At the r2SCAN meta-GGA level, a EuCuIn4(001) slab (No. 63) (terminated by a half layer of EuCuIn, with In beneath) shows a local moment on the europium atoms nearest the surface of 6.92 Bohr magnetons.

At the r2SCAN meta-GGA level, the (100) surface of LaCoAsN (P4/nmm) (ending in LaCoAsN over LaCoAsN) shows a local moment on the cobalt atoms nearest the surface of 1.25 Bohr magnetons.

According to r2SCAN+U, a Mn3SiO4F2(100) slab (No. 62) (terminated by 2 F, with MnO beneath) has a local moment on the manganese atoms nearest the surface of 4.08 Bohr magnetons.

At the r2SCAN meta-GGA level, a Mg2Rh3Te(10-10) slab (No. 164) (MgRh-terminated, with RhTe beneath) shows a local moment on the rhodium atoms nearest the surface of 0.00 Bohr magnetons.

At the r2SCAN meta-GGA level, a Zr3Ga2(201) slab (No. 127) (Ga-terminated, with Zr beneath) shows a local moment on the zirconium atoms nearest the surface of 0.04 Bohr magnetons.

According to r2SCAN meta-GGA, the (112) surface of CuO (P42/mmc) (ending in CuO over CuO) has a local moment on the copper atoms nearest the surface of 0.51 Bohr magnetons.

At the r2SCAN+U level, the (010) surface of NaMnF4 (P21/c) (ending in F over F) shows a local moment on the manganese atoms nearest the surface of 3.20 Bohr magnetons.

At the r2SCAN+U level, an AgCoPO4(011) slab (No. 2) (terminated by 2 O, with AgCoP beneath) shows a local moment on the cobalt atoms nearest the surface of 2.55 Bohr magnetons.